1. diamond cubic Si, complex formed by substitutional Zn and substitutional In, charge -1, atom: Si with 1 Zn at 2.32 Å and 3 Si at 2.33 to 2.36 Å, 2.3 Å from the defect: HSE06 ΔSCF on r2SCAN geometries (remark: such values missed their lab check; one k-point can split like atoms by about 0.3 eV; the frozen core may make Si's shifts 10 to 20% too large) Si 2p core-level shift relative to the perfect crystal -0.87 eV